Calculated properties

| compound | symmetry | functional | ΔHf [eV/atom] |
|---|---|---|---|
| PtAu2Bi4 | Cmmm | r2SCAN+rVV10 | -0.01 |
| Na3Mn2ZrSe6 | C2/m | r²SCAN | -1.25 |
| CaAcRhZn | Amm2 | r²SCAN | -0.50 |
| cubic perovskite cesium lead chloride | - | r2SCAN+rVV10 | -1.81 |
| Y2IrAuAl4 | Amm2 | r²SCAN | -0.85 |
| ZnInAl | P21/m | r²SCAN | 0.07 |
| MnRh6Al5 | Cmmm | r²SCAN | -1.08 |
| C12H30N4O4 | P-1 | r2SCAN+rVV10 | -0.38 |
| Ag2FeSbO6 | P21/c | r2SCAN+U | -0.97 |
| Ce3YS4 | Pm-3m | r²SCAN | -2.31 |
| NdMgNi4H7 | F-43m | r²SCAN | -0.26 |
| LaWN3 (lanthanum tungsten nitride) | Ama2 | r²SCAN | -1.19 |
| Rb3Y2ScTe6 | C2/m | r2SCAN+rVV10 | -1.59 |
| Ti2VMo2 | R-3m | r²SCAN | -0.07 |
| Tl2LaPmS4 | P2/m | r2SCAN+rVV10 | -1.71 |
| RbKAu2Te2 | P-3m1 | r2SCAN+rVV10 | -0.73 |
| ordered Mg0.5Cd0.5Br2 | C2/m | r2SCAN+rVV10 | -1.37 |
| Ba2MgAl7 | P-4m2 | r²SCAN | -0.26 |
| RaAmO3 | R-3c | r²SCAN | -3.02 |
| Y4Ni4Bi3Sb5 | P-4m2 | r²SCAN | -0.70 |
| ordered Mg0.5Cd0.5Te | P3m1 | r2SCAN+rVV10 | -0.70 |
| LiAlOS | Pmc21 | r²SCAN | -2.18 |
| KMnP3O9 | R3 | r2SCAN+U | -2.48 |
| K4HgSb2 | R-3m | r2SCAN+rVV10 | -0.54 |